Computed values

| compound | space group | system | functional | formation energy per atom [eV atom⁻¹] |
|---|---|---|---|---|
| ZnCo<sub>2</sub>Ce | Fm-3m, cubic | - | PBE | -0.08 |
| LiLaSiS4 | Ama2, #40 | - | r2SCAN | -1.64 |
| Cs4MnPF3 | P4/nmm | - | r2SCAN | -2.12 |
| Os<sub>5</sub>Hf<sub>3</sub>Sc<sub>4</sub> | P4/mmm, tetragonal | - | r2SCAN | -0.51 |
| Mn(OH)Br | P63mc | - | r2SCAN+rVV10 | -1.35 |
| In<sub>2</sub>PtLa | Cmcm, orthorhombic | - | PBE | -0.76 |
| Ga<sub>4</sub>Zr | P4/mmm, tetragonal | spin-paired calculation | PBE | -0.36 |
| WRh6Pt2Zn | P2/m | - | r2SCAN | -0.21 |
| KCuMnF6 | C2/c | - | r2SCAN+U | -2.56 |
| Pd<sub>5</sub>Li<sub>4</sub>O<sub>12</sub> | C2/c, monoclinic | - | r2SCAN | -1.05 |
| Ga<sub>4</sub>Sr | I4/mmm, tetragonal | - | r2SCAN | -0.48 |
| TiCaBaGeO<sub>6</sub> | R3m, rhombohedral | - | r2SCAN | -2.89 |
| BaB<sub>2</sub>O<sub>4</sub> | C2/c, monoclinic | - | r2SCAN+rVV10 | -2.91 |
| monoclinic Tb<sub>2</sub>FeSi<sub>2</sub> | C2/m | - | r2SCAN | -0.70 |
| GdGa6 | P4/nbm | - | r2SCAN | -0.34 |
| Os<sub>3</sub>CoHf<sub>3</sub>Si<sub>2</sub> | P-62m, hexagonal | - | r2SCAN | -0.70 |